When the (100) surface of IrPtGe2 [Pmn21] (9.1 Å film) is calculated with PBE, the N(E) within ~0.2 eV of EF is 0.490 states/eV per atom.
When rutile CrO2(1 0 0) surface [P4_2/mnm] (4.4-Å-thick slab) is calculated with LDA, the N(E) within ~0.2 eV of EF is 0.373 states/eV per atom, the electron spin polarization in an energy window around EF is 100 % and the maximum local spin moment is 2.175 μB.
We ran vdW-DF-cx on Ni2B [I4/mcm] and found that its N(E) within ~0.2 eV of EF is 0.601 states/eV per atom.
We ran PBE+D3(BJ) on a two-dimensional crystal of TaMoS4 [Pm] (1L) and found that its N(E) within ~0.2 eV of EF is 0.473 states/eV per atom.
When the (110) surface of VFe [Pm-3m] (12.2 Å film) is calculated with PBE (remark: doubtful), the N(E) within ~0.2 eV of EF is 1.155 states/eV per atom, the electron spin polarization in an energy window around EF is 36.28 % and the maximum local spin moment is 1.115 μB.
We ran PBEsol+D3(BJ)+SOC on the (11-20) surface of LiGeSi [R3m] (9.7 Å film) and found that its N(E) within ~0.2 eV of EF is 0.297 states/eV per atom.
When NiPt(11-20) surface [P-6m2] (6.7-Å-thick slab) is calculated with PBEsol, the N(E) within ~0.2 eV of EF is 1.598 states/eV per atom, the electron spin polarization in an energy window around EF is -49.69 % and the maximum local spin moment is 0.830 μB.
We ran vdW-DF2 on SrAg2Sn2 [I4/mmm] and found that its N(E) within ~0.2 eV of EF is 0.411 states/eV per atom.
We ran PBE on Mn4Cu [R-3m] and found that its N(E) within ~0.2 eV of EF is 1.060 states/eV per atom.
We ran PBE on Pd2LiBi(1 1 0) surface [Fm-3m] (9.1-Å-thick slab) and found that its N(E) within ~0.2 eV of EF is 0.449 states/eV per atom.
We ran PBE on the (1 1 0) facet of tetrataenite (NiFe) (5.3-Å-thick slab) and found that its N(E) within ~0.2 eV of EF is 1.059 states/eV per atom and its maximum local spin moment is 2.975 μB.
We ran PBEsol on Ti2GeSi3 [C2] and found that its N(E) within ~0.2 eV of EF is 0.360 states/eV per atom.
When a two-dimensional crystal of PtCdSb3 [I4mm] (1L) is calculated with r²SCAN, the N(E) within ~0.2 eV of EF is 0.409 states/eV per atom.
When CrMnAlSb [P21] is calculated with PBEsol, the N(E) within ~0.2 eV of EF is 0.766 states/eV per atom, the electron spin polarization in an energy window around EF is 5.20 % and the maximum local spin moment is 2.084 μB.
When TiN is calculated with PBEsol, the N(E) within ~0.2 eV of EF is 0.420 states/eV per atom and the mean magnitude of the group velocity on the Fermi surface is 7.112 10⁵ m/s.
When a two-dimensional crystal of MoReSe4 [Cm] (number of layers: 2) is calculated with LDA, the N(E) within ~0.2 eV of EF is 0.430 states/eV per atom.